DFT results

[r²SCAN] tetragonal FePd₂Pt₉ intermetallic (space group P4/mmm): Fermi-level DOS projected onto Fe 3d orbitals (per eV per Fe atom) = 0.31, Fermi-level DOS projected onto Pd 4d orbitals (per eV per Pd atom) = 1.21, Fermi-level DOS projected onto Pt 5d orbitals (per eV per Pt atom) = 1.11
[r²SCAN] monoclinic CsThSe₂Cl (space group P2₁/m): r2SCAN gap without SOC = 2.74 eV
[r²SCAN+rVV10] monoclinic K₃La₂ErSe₆ (potassium lanthanum erbium selenide) (space group C2/m) (remark: 4f levels left out): convex hull distance ΔE_hull = 9 meV atom⁻¹, ρ_calc = 4.70 g/cm³
[r²SCAN+U] orthorhombic Mn₂ScO₅ (manganese scandium oxide) (space group Pbam): atomic volume = 10.2 A^3/atom